Computed values

formula; symmetry; system; functional; remark; result
A15 V3Ge; Pm-3n; +5.4% shear strain between [110] and [001]; MACE-MPA-0 (machine-learned potential); -; "strain energy 7.534 meV atom⁻¹; tangential stress 3.493 GPa"
tetragonal CaO₆Sn₂Zn₃; P4mm; -; rev-vdW-DF2; -; formation enthalpy -1.53 eV atom⁻¹
PdHF6; C2/m; -; r2SCAN+D3(BJ); doubtful; "length of lattice vector a 4.947 angstrom; cell length b 8.194 angstrom"
monoclinic KLiO₂Zn; C2/m; +1.2% uniaxial strain along [001]; DFT (r2SCAN); -; "maximum first-shell O–neighbour separation r_max 2.119 angstrom; average Poisson strain -0.261 %"
hexagonal Lu₂N; P6₃mc; -; DFT-PBEsol; -; formation enthalpy -1.21 eV atom⁻¹
Sn4GeS4Se6; P3m1; +3.6% uniaxial strain along [0001]; rev-vdW-DF2; -; "strain energy 1.903 meV atom⁻¹; uniaxial tensile stress (negative in compression) 0.750 GPa"
orthorhombic Bi₃SSc₄; Cmmm; -; r2SCAN+D3(BJ); -; average DOS within approximately ±0.2 eV of the Fermi level 0.385 states/eV per atom
P2OS2; C2/m; -; rev-vdW-DF2; -; direction-averaged hole mass mh (harmonic mean) 0.904 mₑ
P2-sodium cobalt oxide; -; +3% shear strain between [1-100] and [0001]; PET-OMAD-S+D3(BJ) (machine-learned potential); -; "strain energy 1.726 meV atom⁻¹; tangential stress 2.030 GPa"
tetragonal AlGd₃O; P4̄m2; at 6 GPa; r2SCAN+SOC; -; net spin moment 0.00 μB/atom
orthorhombic AlCoRuTa; Pmmm; -; DFT (LDA); -; theoretical bandgap energy 0.00 eV
orthorhombic MgSe₃TeZn₃; Imm2; -; DFT-PBEsol; -; effective mass of electrons 0.11 mₑ
Cs2ZnCl3F2; Amm2; +0.5% uniaxial strain along [010]; OFR2; -; theoretical bandgap energy 0.00 eV
CaYSeS; R3m; -; optB86b-vdW; -; "average DOS within approximately ±0.2 eV of the Fermi level 0.354 states/eV per atom; average electron speed at the Fermi level 6.155 10⁵ m/s"
orthorhombic F₃GaH₃N; Aem2; +0.75% biaxial strain in the (010) plane; GLLB-SC; doubtful; direction-averaged hole mass mh (harmonic mean) 6.061 mₑ
monoclinic Al₆CuRu₂; C2/m; Immm order; hybrid DFT (HSE06); -; theoretical bandgap energy 0.00 eV
orthorhombic CoHf₅; Cmmm; -; MACE-MPA-0 (machine-learned potential); -; formation enthalpy 0.04 eV atom⁻¹
orthorhombic AsCa₂SbZn; Cmc2₁; -; PET-OMAD-S (machine-learned potential); without LO-TO splitting; highest optical phonon frequency at Γ 261 cm^-1
orthorhombic Ba₄BiO₈Y; Cmmm; -; DFT (LDA); doubtful: it includes the strain energy of another functional's geometry; formation enthalpy -2.79 eV atom⁻¹
trigonal NaO₈ScW₂; P3̄m1; -; DFT (LDA); -; effective mass of electrons 1.07 mₑ
monoclinic BeTe₂Zn; Pm; Pm order with 50% unlike pairs; HSEsol; doubtful: it includes the strain energy of another functional's geometry; relative energy E_rel (reference: Pna21 ordering) 12.27 meV atom⁻¹
tetragonal Li₁₀P₂Se₁₂Si; P4₂mc; +1% uniaxial strain along [100]; DFT (r2SCAN); -; "strain energy 0.181 meV atom⁻¹; uniaxial tensile stress (negative in compression) 0.259 GPa"
α-AuTi; -; +3% biaxial strain in the (110) plane; WC; -; theoretical bandgap energy 0.00 eV
tetragonal NbSi₂Zr₂; P4/mbm; -; SG4; -; average volume per atom 17.3 Å³/atom
cubic Ge₂In₂S₇; Fd3̄m; -; DFT (r2SCAN); -; theoretical bandgap energy 0.00 eV
Sr2Au6Sn; Fm-3m; -; WC; doubtful: it includes the strain energy of another functional's geometry; formation enthalpy -0.52 eV atom⁻¹
V2Cu3Pd3; Fmmm; -; DFT (r2SCAN); -; net spin moment 0.66 μB/atom
VWIr10; Imm2; -; SG4; -; average DOS within approximately ±0.4 eV of the Fermi level 0.823 states/eV per atom
rhombohedral Ag₂Co₂Cu; R3m; -; PBEsol+DMFT; -; "maximum PM-phase persistent d-shell moment 1.409 μB; instantaneous d-shell moment (maximum over sites) 1.786 μB; quasi-particle mass in units of the bare band mass 4.517"
tetragonal BaO₉Sr₂Ti₃; P4/mmm; +3% biaxial strain in the (100) plane, other dimensions held; hybrid DFT (HSE06); -; theoretical bandgap energy 3.08 eV
orthorhombic Ag₂GeSSe₂; Cmc2₁; -1.2% biaxial strain in the (001) plane; DFT-PBEsol; -; average volume per atom 23.3 Å³/atom
monoclinic PtSe₃Sn; C2/m; +1.8% shear strain between [100] and [010]; MS0; -; theoretical minimum direct band gap 1.061 eV